formula  symmetry  case  method  remark  result
Ti2Ni2AlBi  I-42d  Al vacancy  HSE06 hybrid DFT  -  transition level above valence band (+3/+2) 0.17 eV; transition level below conduction band (+3/+2) 0.49 eV; transition level above valence band (+2/+1) 0.25 eV; transition level below conduction band (+2/+1) 0.41 eV; transition level above valence band (+1/0) 0.31 eV; transition level below conduction band (+1/0) 0.35 eV
Mo₂Se₃S  P3m1, no. 156  vacancy on the molybdenum sublattice (V_Mo), site 1b at 1/3 2/3 0.49  HSE06 hybrid DFT  -  transition level above valence band (+1/0) 0.16 eV
tetragonal BaTiO3  P4mm  Co on Ti's site  r²SCAN with HSE06 band edges  By its imaginary polar vibration the perfect crystal would distort at 0 K, and these numbers are for the undistorted form  transition level above valence band (0/-1) 1.02 eV; transition level below conduction band (0/-1) 2.29 eV; transition level above valence band (-1/-2) 1.66 eV; transition level below conduction band (-1/-2) 1.65 eV; transition level above valence band (-2/-3) 3.06 eV; transition level below conduction band (-2/-3) 0.25 eV
rhombohedral perovskite LaAlO₃  -  pair made of a calcium-on-lanthanum substitution and a magnesium-on-aluminum substitution (Ca_La–Mg_Al)  r2SCAN meta-GGA  a level of Ca_La–Mg_Al may be missing  transition level above valence band (0/-2) -0.15 eV
chalcopyrite BeGeAs₂  -  antisite arsenic on the germanium sublattice (As_Ge)  HSE06 hybrid DFT  further charges may be stable  transition level above valence band (+1/0) 0.85 eV; transition level below conduction band (+1/0) 0.44 eV
Ga2AlN3  Imm2  interstitial N  r²SCAN with HSE06 band edges  -  transition level above valence band (+2/+1) 0.47 eV
NdCuS₂  P2₁/c, no. 14  copper self-interstitial (Cuᵢ)  DD-RSH-CAM  4f levels left out  transition level above valence band (+1/-1) 2.17 eV; transition level below conduction band (+1/-1) 0.15 eV
SiAs₄Se₈  F4̄3m, no. 216  antisite selenium on the arsenic sublattice (Se_As)  DD-RSH-CAM  -  transition level above valence band (+1/0) 0.63 eV; transition level below conduction band (+1/0) 0.37 eV; transition level above valence band (0/-1) 0.81 eV; transition level below conduction band (0/-1) 0.19 eV
monoclinic ZrO₂  -  interstitial ruthenium (Ruᵢ)  r²SCAN with HSE06 band edges  further charges may be stable  transition level above valence band (+2/+1) 2.73 eV; transition level below conduction band (+2/+1) 2.48 eV
LaMg₃Bi₃  R3̄, no. 148  vacancy on the bismuth sublattice (V_Bi)  HSE06 hybrid DFT  further charges may be stable  transition level above valence band (+1/0) 0.78 eV; transition level below conduction band (+1/0) 0.26 eV
chalcopyrite CuAlS₂  -  gadolinium-on-copper substitution (Gd_Cu)  r²SCAN with HSE06 band edges  4f levels left out  transition level above valence band (+2/+1) 1.77 eV; transition level below conduction band (+2/+1) 1.39 eV; transition level above valence band (+1/0) 1.89 eV; transition level below conduction band (+1/0) 1.27 eV; transition level below conduction band (0/-1) 0.39 eV
GaAl₄Sb₅  Imm2, no. 44  vacancy on the antimony sublattice (V_Sb), site 2b at 0 0.5 0.75  DD-RSH-CAM  further charges may be stable  transition level above valence band (+1/-1) 0.66 eV; transition level below conduction band (+1/-1) 0.98 eV; transition level below conduction band (-1/-3) 0.55 eV